First-principles data

1. Al3In5P8 (C2/m): MS1 (remark: doubtful: it includes the strain energy of another functional's geometry) energy of mixing from AlP and InP in the P63/mmc structure 53.02 meV/atom